vdW-DF-cx run on cubic GaLi3 [Fm-3m, no. 225] finished: calculated energy band gap = 0.00 eV
TPSS run on hexagonal Ga3Ag2Ba [P6/mmm, no. 191] (remark: doubtful: it includes the strain energy of another functional's geometry) finished: formation energy per atom = -0.30 eV/atom
DFT (r2SCAN) run on triclinic CoCdMgAs2O8 [P1, no. 1], +1.6% biaxial strain in the (001) plane finished: net magnetization = 0.23 μB/atom
DFT (r2SCAN) run on tetragonal AuNi2Hf2 [P4/mbm, no. 127], -3% biaxial strain in the (100) plane, other dimensions held (remark: doubtful) finished: E(ε) − E(0) = 38.06 meV/atom
r2SCAN+D3(BJ) run on orthorhombic TiGeSeTe3 [Cmc21, no. 36] finished: ρ = 5.896 g/cm³, average distance from each atom to its closest neighbor = 2.612 Å, lattice constant a = 3.839 Å, cell parameter along the b axis = 16.69 Å, lattice parameter c = 10.24 Å, mean distance d_avg of the 8 nearest atoms from the Ti site = 2.824 Å
SevenNet-0 (machine-learned potential) run on trigonal Y3PBi2 [P-3m1, no. 164] finished: elastic stiffness coefficient c44 = 40.61 GPa, isotropic Poisson ratio (VRH) = 0.334, longitudinal wave velocity of the polycrystalline aggregate = 3.703 km s⁻¹, polycrystalline shear wave velocity = 1.848 km s⁻¹, θD from the mean sound velocity = 202.8 K
DFT (r2SCAN) run on cubic InCoFeTi [F-43m, no. 216] finished: mean density of states in a window of roughly ±0.2 eV centred on EF = 0.238 states/eV per atom, average vF = 1.827 10⁵ m/s
DFT (PBEsol) run on tetragonal AgCu2Ga [P4/mmm, no. 123] finished: elastic stiffness coefficient c13 = 135.4 GPa, elastic stiffness coefficient c33 = 141.2 GPa, elastic stiffness coefficient c44 = 81.28 GPa, isotropic Poisson ratio (VRH) = 0.404, longitudinal wave velocity of the polycrystalline aggregate = 4.277 km s⁻¹, polycrystalline shear wave velocity = 1.716 km s⁻¹
DFT (r2SCAN) run on tetragonal WMoPb2O8 [I-4, no. 82], on the lattice of Ba2MoWO8 finished: calculated minimum vertical band gap = 3.684 eV
SevenNet-l3i5 (machine-learned potential) run on tetragonal ZnAu2Sc3 [P4/mmm, no. 123] finished: shear modulus (VRH average) = 24.52 GPa, Hill Young's modulus EH = 67.63 GPa, elastic stiffness coefficient c11 = 117.0 GPa, elastic stiffness coefficient c12 = 86.16 GPa, elastic stiffness coefficient c13 = 82.00 GPa, elastic stiffness coefficient c33 = 108.3 GPa
DFT (r2SCAN) run on Cs2N3I [P4/mbm] finished: calculated minimum vertical band gap = 4.627 eV
DFT (r2SCAN) run on trigonal TiW2Si2C5 [P3m1, no. 156] (remark: doubtful: the average over energy may be far from the value at the Fermi level itself, and can even change the other way) finished: mean density of states in a window of roughly ±0.2 eV centred on EF = 0.455 states/eV per atom
SevenNet-0 (machine-learned potential) run on triclinic SiGe3N4O2 [P1, no. 1], +4.5% biaxial strain in the (001) plane, other dimensions held finished: E(ε) − E(0) = 39.98 meV/atom, mean biaxial stress (tension positive) = 10.11 GPa
optB86b-vdW run on hexagonal Ni2Si [P63/mmc, no. 194], on the lattice of Pd2Si finished: net magnetization = 0.00 μB/atom
DFT (r2SCAN) run on monoclinic CuMgF6 [C2/m, no. 12] finished: mean density of states in a window of roughly ±0.2 eV centred on EF = 0.430 states/eV per atom
PBEsol+DMFT run on monoclinic ScAsRu2O6 [C2/m, no. 12] finished: largest local d moment surviving at long times in the paramagnet = 0.370 μB, max. d-shell μ_inst = 1.541 μB, quasiparticle mass enhancement = 1.360
r2SCAN+D3(BJ) run on orthorhombic Si2C3 [Imma, no. 74], on the lattice of Ge2C3 finished: mean density of states in a window of roughly ±0.2 eV centred on EF = 0.267 states/eV per atom
AK13 run on hexagonal BaSb [P-6m2, no. 187] finished: calculated energy band gap = 1.04 eV
DFT (r2SCAN) run on Li5HF4 [R-3m] finished: average volume per atom = 7.9 Å3/atom
hybrid DFT (HSE06) run on cubic ordered Ta0.5Nb0.5W [Fm-3m, no. 225] finished: mean density of states in a window of roughly ±0.2 eV centred on EF = 0.610 states/eV per atom, average vF = 8.052 10⁵ m/s
GFN1-xTB (tight binding) run on orthorhombic B4P3Bi [Amm2, no. 38] (remark: without LO-TO splitting) finished: ω_max(Γ) = 780 cm^-1
DFT (r2SCAN) run on LaZnSi [P-6m2] finished: bulk elastic modulus = 79 GPa
PET-OMat-S (machine-learned potential) run on monoclinic SrLi2GeS3Se [Cm, no. 8] finished: minimum optical phonon frequency ω_min at the Γ point (imaginary modes negative) = 87.44 cm^-1
DFT (PBEsol) run on tetragonal Co4Ti3 [I4/mmm, no. 139] finished: mean density of states in a window of roughly ±0.2 eV centred on EF = 1.203 states/eV per atom, degree of spin polarisation around EF = -39.79 %, shear modulus (VRH average) = 67.01 GPa, Hill Young's modulus EH = 177.7 GPa, elastic stiffness coefficient c11 = 232.3 GPa, elastic stiffness coefficient c12 = 149.6 GPa
LAK run on Tl2TeCl4Br2 [I4/mmm] finished: formation energy per atom = -1.03 eV/atom
DFT (PBEsol) run on La2FeIr4Pb3 [P-4m2] (remark: without LO-TO splitting) finished: ω_max(Γ) = 191 cm^-1
TM run on hexagonal CoTiGe [P63mc, no. 186] finished: formation energy per atom = -0.64 eV/atom
PET-MAD-S 1.6 (machine-learned potential) run on Ti2S [P63/mmc] finished: bulk elastic modulus = 125 GPa
DFT (PBEsol) run on tetragonal Pt5Ta [P4/mmm, no. 123] finished: formation energy per atom = -0.29 eV/atom
SG4 run on cubic ordered Ta0.25Nb0.75B [Pm-3m, no. 221], +1.6% uniaxial strain along [110] finished: calculated energy band gap = 0.00 eV
BEEF-vdW run on NpO2F2 [R-3m] (remark: without LO-TO splitting) finished: ω_max(Γ) = 967 cm^-1
GFN1-xTB (tight binding) run on Sn4PbSi3 [Amm2] (remark: without LO-TO splitting) finished: ω_max(Γ) = 398 cm^-1